Simulation summary

At the r2SCAN level, an O atom (bonded to 2 Ga and 1 Zn; 2.97 Å from the defect) at interstitial H (charge -1; as H on metal; nearest metals Zn at 1.6 Å, Zn at 1.7 Å, Ga at 2.8 Å, Ga at 3.3 Å and Zn at 3.4 Å) in gallium zinc oxide (amorphous, 1 Ga per 1 Zn) (remark: not checked against measurements; a learned potential made the glass; usually not the lowest form at this charge; includes a lasting rearrangement of the glass; without the cell's charged background, about 0.2 eV higher per unit of positive charge; with the core hole its sign may differ) shows an O 1s XPS binding energy shift (initial-state approximation) referenced to the mean of all O sites in the defect-free film of -0.13 eV and an O 1s binding energy shift without final-state effects, relative to the same atom in the absence of the defect of -0.04 eV. According to optB88-vdW//rev-vdW-DF2, Co(CH3N(CH3)CH2CHN(CH3)CH3)Cl2 adsorbed on a (0001)-oriented cobalt substrate (remark: the same calculation in rev-vdW-DF2 missed its lab check; some starts fell apart, so it may be short-lived) has a formation energy referenced to solid Co and gas-phase CH4, NH3, HCl and H2 of 3.14 eV. At the r2SCAN level, an O atom (bonded to 2 In and 2 Ga; 3.25 Å from the defect) at interstitial H (charge -1; as a hydroxyl; nearest metals In at 2.5 Å, In at 2.5 Å, In at 2.5 Å, Ga at 2.9 Å and Ga at 3.1 Å) in indium gallium oxide (amorphous, 1 In per 2 Ga) (remark: not checked against measurements; a learned potential made the glass; metals trap two of the electrons, and in HSE06 such forms are almost never as stable as charge +1; includes a lasting rearrangement of the glass; without the cell's charged background, about 0.2 eV higher per unit of positive charge; with the core hole its sign may differ) shows an O 1s XPS binding energy shift (initial-state approximation) referenced to the mean of all O sites in the defect-free film of 0.72 eV and an O 1s binding energy shift without final-state effects, relative to the same atom in the absence of the defect of 0.25 eV. At the r2SCAN molecular dynamics level, one impact of a neutral 50 eV Xe atom on clean (100) surface of silicon with buckled dimers in a p(2×2) arrangement (normal incidence, aimed 0.1 Å from the topmost Si atom, impact parameters 0.10 Å to top-layer Si and 1.82 Å to Si lying 1.4 Å below the top, slab temperature 0 K) (remark: the slab is thin for this impact; one trajectory, not a mean) shows a kinetic energy of the retained atoms at the end of the 546 fs run of 7.07 eV, a net potential energy gained by the end of the 546 fs simulation of 22.66 eV and a heat carried away to the surrounding material via damping during the entire 546 fs simulation of 19.90 eV. At the HSE06-D3(BJ)//r2SCAN+rVV10 with a ωB97M-V cluster correction level, the etch step (*Ge)GeH2F + H2O(g) → *GeH + GeH2F(OH)(g) (H2O breaking the last Ge-Ge back bond) on H-terminated Ge(111) (one H per surface Ge atom) (A_cell = 1.25 nm²) (remark: r2SCAN+rVV10 missed its lab check on barriers) shows an activation energy from the adsorbed state of 1.73 eV, a TS energy relative to isolated reactants of 1.40 eV, a reverse activation barrier with respect to the adsorbed final state of 1.33 eV and an overall energy barrier (largest increase from any state to a subsequent one, including desorption) of 1.73 eV. At the HSE06 level, the Al_Hf–Cu_i pair in monoclinic HfO2 (P21/c, no. 14) (charge -1, spin 1/2, about C1 symmetry, nucleus: Hf with 7 O at 2.04 to 2.27 Å, 4.53 Å from the atom with the most spin) (remark: hardly checked against measurements for such a metal; this charge is never the stable one; the orbital term is left out, and may be large; the isotropic part lacks core polarization) shows a ¹⁷⁷Hf A-tensor eigenvalue of smallest magnitude of 34.2 MHz, a hafnium-177 hyperfine interaction tensor eigenvalue with the middle absolute value of 34.9 MHz and a largest-magnitude principal value of the ¹⁷⁷Hf hyperfine tensor of 37.4 MHz. At the r2SCAN on r2SCAN+rVV10 geometries level, a C atom (in C10H14CuO4; bonded to 3 H and C; one of 4 alike) of the adsorbed product of the step Cu(acac)2 → Cu(acac)* + acac* on bare Cu(111) (coverage 1.14 per nm²) (remark: the product may have lower forms; the hole is probably overscreened in this small cell) shows a Bader charge on core-ionised C, counting the hole's positive charge of -1.10 e and a number of electrons gained by the adsorbate on core-hole formation from Bader analysis, which overestimates the charge transfer of 0.62. According to r2SCAN with half a core hole, an O atom (neighbours Ga at 1.80 Å (which has 4 O), In at 2.17 Å (5 O), In at 2.29 Å (5 O)) in low-density amorphous InGaZnO4 (4.75 g/cm³) (defect-free, melt-quenched sample 6, broadened by 1 eV, energy scale aligned to the experimental peak of ZnO) (remark: such values missed their lab check; a learned potential made the glass) has an E_onset (O K-edge, σ = 0.25 Mb) of 531.15 eV, a centroid energy of the O K-edge absorption spectrum between 528 and 548 eV of 538.54 eV, an E_peak (O K-edge XAS, peak 1 of 3) of 533.3 eV, an O K-edge absorption peak energy (2nd of 3 peaks) of 539.0 eV and an energy of the 3rd of 3 peaks in the O K-edge XAS spectrum of 543.4 eV. At the HSE06 level, Co_B in c-BN (charge +1, spin 1/2, about Cs symmetry, nucleus: N with 3 B at 1.56 to 1.57 Å and 1 Co at 1.75 Å, 1.75 Å from the atom with the most spin, mean of 2 alike) shows a smallest-magnitude principal value of the ¹⁴N hyperfine tensor of -1.16 MHz, an intermediate-magnitude principal value of the ¹⁴N hyperfine tensor of 2.24 MHz, a principal ¹⁴N hyperfine coupling constant of largest magnitude of -10.6 MHz and a core contribution to A_iso(¹⁴N) of 3.01 MHz. At the r2SCAN level, Os_Mg in rock salt MgO (net magnetization 3 μB (q = +3), 2 μB (q = +2)) (remark: such values missed their lab check) shows a structural relaxation energy of the q = +3 state from the atomic positions of the q = +2 state of 1.05 eV, a S_HR in charge state +3, from the geometry of charge state +2 of 13, an effective harmonic phonon energy of the q = +3 potential energy curve in the +3/+2 configuration coordinate diagram of 74 meV, a structural relaxation energy of the q = +2 state from the atomic positions of the q = +3 state of 1.07 eV, a S_HR in charge state +2, from the geometry of charge state +3 of 14 and an effective harmonic phonon energy of the q = +2 potential energy curve in the +3/+2 configuration coordinate diagram of 73 meV. At the r2SCAN+rVV10 level, Ruddlesden-Popper Sr4Ti3O10 with 1 K for Sr and 1 Ta for Ti in 2 formula units (lowest arrangement found, stress-free, space group C2) (remark: not checked against measurements) shows an O character of the VBM of 0.98 and a Ti-projected weight of the conduction band edge of 0.94. At the r2SCAN with semicore states level, an O atom (bonded to 3 In and 1 Ga at 1.97 to 2.26 Å) in indium gallium oxide (amorphous, 3 In per 1 Ga) (defect-free, melt-quenched sample 5) (remark: such values missed their lab check; a learned potential made the glass) shows a nuclear quadrupole coupling constant C_Q of ¹⁷O of 1.83 MHz. According to r2SCAN with semicore states, a Zn atom (bonded to 4 O at 1.89 to 2.07 Å) in indium zinc oxide (amorphous, 5 In per 1 Zn) (defect-free, melt-quenched sample 4) (remark: such values missed their lab check; a learned potential made the glass) has a C_Q(⁶⁷Zn) of -24.2 MHz. According to r2SCAN, the H_i–O_i pair in c-In2O3 (total magnetic moment 1 μB for q = +2 and 0 μB for q = +1, metastable configuration at q = +2) (remark: the pair isn't bound at some charges; one charge would lose its carrier to a band; from an extrapolated curve; such barriers missed their lab check, and real ones can be far lower) has a nonradiative electron capture barrier in the Marcus approximation, charge state +2 before capture of 0.36 eV. According to HSE06 ΔSCF on r2SCAN geometries, v_Zn in zinc blende ZnSe (charge -2, atom: Zn with 4 Se at 2.38 to 2.49 Å, 3.9 Å from the defect) (remark: such values missed their lab check, which had only other elements) has a Zn 2p core-level shift relative to the perfect crystal of -0.81 eV. According to RPBE//rev-vdW-DF2, RhO(hfac)* → Rh(hfac)* + O* over Rh(211) (hfac: hexafluoroacetylacetonate) has an E_a from the adsorbed reactant of 0.13 eV. According to ωB97M-V/SMD//B3LYP-D4 with no outer waters, the aqueous conversion of [Pd(C10H12N2O8)]²⁻ (square planar, singlet, ligand bound by 2 amine N and 2 carboxyl O) to [Pd(C10H12N2O8)(H2O)]²⁻ (square planar, singlet, ligand bound by 2 amine N and 1 carboxyl O) (balanced by liquid water; ligand, in any protonation state: ethylenediaminetetraacetate) (remark: not checked against measurements) has a ΔG⦵ at 25 °C of 20.8 kJ mol⁻¹. At the r2SCAN on HSE06 geometries level, the La_Zr–v_O pair in ZrSiO4 (I41/amd, no. 141) (charge +2, spin 1/2, about C1 symmetry, nucleus: Si with 4 O at 1.61 to 1.65 Å, 2.89 Å from the atom with the most spin) (remark: the defect's images may have set the spin's place) shows a spin-up minus spin-down electron count in the atom's Voronoi cell of -0.004 electrons. According to RPBE//r2SCAN+rVV10, the reaction O-H* + MgCp2 → O-Mg(C5H5)* + CpH (first ligand exchange) on hydroxylated m-ZrO2(-111) (4.5 bridging OH nm⁻²) (A_cell = 1.33 nm²) (remark: r2SCAN+rVV10 missed its lab check on barriers; a higher saddle may lie on the way) has a TS energy relative to isolated reactants of 1.01 eV and a reverse activation barrier E_a,r with respect to the adsorbed products of 0.54 eV. At the r2SCAN+rVV10 level, the reaction N-H* + AlH3(NEtMe2) → N-AlH2(NEtMe2)* + H2 (first ligand exchange) on AlN(10-10) with every surface Al capped by one NH2 and every surface N by one H (A_cell = 0.93 nm²) shows a H···H distance at the TS (bond formation) of 0.97 angstrom, a saddle-point distance R(Al···N) of the bond formed in the reaction of 2.03 angstrom, a TS bond length of the scissile N-H bond of 1.38 angstrom, a TS bond length of the scissile Al-H bond of 1.86 angstrom and a lower bound on the magnitude of the TS imaginary frequency of 711 cm^-1. At the r2SCAN-D4//ωB97X-D3(BJ) level, the gas-phase dissociative ionization e⁻ + TiCl3(dmae) → TiCl3⁺ + dmae + 2 e⁻ (dmae: 2-dimethylaminoethoxo) (remark: not checked against measurements) shows a thermochemical reaction threshold ΔE(0 K) of 13.00 eV. According to r2SCAN, v_Ti in rutile TiO2 (total magnetic moment 0 μB for q = -2 and 1 μB for q = -3, metastable configuration at q = -3) (remark: one charge is never the lowest (negative U); one charge would lose its carrier to a band; depends on the cell's size; such barriers missed their lab check, and real ones can be far lower) has a ΔE_b for electron capture, q = -2 (classical, from potential energy curves along the configuration coordinate) of 0.11 eV and a nonradiative electron capture barrier in the Marcus approximation, charge state -2 before capture of 0.11 eV. According to optB88-vdW//rev-vdW-DF2, the reaction Al(CH3)(Cp)* → Al(Cp)* + CH3* on Al-terminated Ni2Al3(10-11) (remark: the same calculation in rev-vdW-DF2 missed its lab check; the barrier may be too low, as DFT didn't follow the whole path) has an E_a from the adsorbed reactant of 0.40 eV. At the optB88-vdW//rev-vdW-DF2 level, Si3H8 on CoSi2(111), Si-terminated, precovered with iPr-amd (1.3 nm⁻²) (1.49 nm² cell, iPr-amd: N,N'-diisopropylacetamidinate) (remark: the same calculation in rev-vdW-DF2 missed its lab check on clean surfaces; the clean surface's cell may differ in width) shows a coverage-induced change in adsorption energy from the clean surface (positive if weaker) of 0.07 eV. According to r2SCAN, a Zn atom (neighbours O at 1.92, 1.96 and 2.05 Å; H at 1.83 Å; nearest metal Ga at 2.61 Å; 1.83 Å from the defect) at an O vacancy holding one H (charge -1; as H on metal; the missing O was bonded to 1 In, 1 Ga and 2 Zn; nearest metals Zn at 1.9 Å, Zn at 2.0 Å, Ga at 2.2 Å, In at 2.2 Å and Ga at 3.4 Å) in amorphous oxide with a metal composition of In:Ga:Zn = 1:4:1 (remark: not checked against measurements; a learned potential made the glass; metals trap two of the electrons, and in HSE06 such forms are almost never as stable as charge +1; includes a lasting rearrangement of the glass; without the cell's charged background, about 0.2 eV higher per unit of positive charge; with the core hole its sign may differ) has a Zn 1s XPS binding energy shift (initial-state approximation) referenced to the mean of all Zn sites in the defect-free film of 0.94 eV and a Zn 1s binding energy shift without final-state effects, relative to the same atom in the absence of the defect of 0.95 eV. At the r2SCAN-D4//rev-vdW-DF2 level, solid Pt(C9H12F6NO2)2 (C9H12F6NO2 has SMILES COCCN=C(C)CC([O-])(C(F)(F)F)C(F)(F)F) (molecular crystal, space group P-1, 1 formula unit per primitive cell, hypothetical packing copied from the Pd analogue) (remark: the same calculation in rev-vdW-DF2 missed its lab check on differences between like compounds; melting and decomposition are ignored; this method overstates metal-organics' vapor pressures, on average over tenfold) shows a log10 of the vapor pressure in Pa at 25 °C of -7.0, a log10 of the vapor pressure in Pa at 175 °C of 1.6, a log10 of the vapor pressure in Pa at 225 °C of 3.3, a log10 of the vapor pressure in Pa at 275 °C of 4.7 and a solid–vapour equilibrium temperature at 1 Torr of 462 K. According to PBEsol ΔSCF on r2SCAN geometries, a B-for-Si substitution neighboring a vanadium-for-Si substitution in 4H-SiC (4H polytype, charge 0, on the Si site with 4 C at 1.89 to 1.90 Å and the Si site with 4 C at 1.88 to 1.89 Å, atom: C with 1 B at 1.82 Å, 1 V at 1.90 Å and 2 Si at 1.90 Å, 1.8 Å from the defect) (remark: such values missed their lab check) has a C 1s binding energy shift with respect to the corresponding site in the pristine bulk of -0.15 eV and a C 1s XPS chemical shift vs. the mean of all carbon sites in the defect-free crystal of -0.18 eV. At the LAK on r2SCAN geometries level, an O atom (bonded to 2 Ga and 1 Zn; 3.98 Å from the defect) at an O vacancy holding two H (charge 0; as two H on metals; the missing O was bonded to 2 Ga and 1 Zn; nearest metals Ga at 1.7 Å, Zn at 1.8 Å, Ga at 2.1 Å, Ga at 3.0 Å and Ga at 3.3 Å) in gallium zinc oxide (amorphous, 2 Ga per 1 Zn) (remark: such values missed their lab check; a learned potential made the glass) shows a nuclear quadrupole coupling constant C_Q of ¹⁷O of 5.29 MHz. According to r2SCAN, interstitial H near the interface of nitrided SiO2 on Si0.75Ge0.25(110) strained to Si (5.1 Å into the amorphous SiO2 from interface 2, bonded to 1 O at charge +1, bonded to 1 Si at charge -1) (remark: one site in one model; its depth differs with its charge; the same calculation in HSE06 missed its lab check) has a Hubbard U of the defect level, U_eff, with q = 0 as the middle charge state of -1.84 eV. At the ωB97M-V/SMD//B3LYP-D4 with no outer waters level, the aqueous conversion of [Zr(H3SiO4)2(H2O)6]²⁺ (dodecahedral, singlet, ligand bound by 2 O, protonated at O ×6) to [Zr(H3SiO4)2(H2O)4]²⁺ (octahedral, singlet, ligand bound by 2 O, protonated at O ×6) (balanced by liquid water; ligand, in any protonation state: silicate) (remark: not checked against measurements) shows a ΔG⦵ at 25 °C of 1.1 kJ mol⁻¹. According to HSE06, Zr_Ga in Ga3AlP4 (P-43m, no. 215) (ordered phase of the alloy) (remark: this method missed its lab check) has an upper limit of the stable charge-state range of 1 e. At the LDA level, a bilayer of MoSSe (S-Mo-Se from the bottom) on MoSSe (Se-Mo-S from the bottom) sliding from AbA BcB to AbA CaC stacking (at -2% biaxial strain, sites lettered from the bottom, anions in capitals) (remark: not checked against measurements) shows an E_DW (shear wall, FK model) of 1.161 eV/nm, a FK-model line energy of a tensile stacking boundary of 1.844 eV/nm and a domain wall width w_tensile (FK model) of 5.83 nm.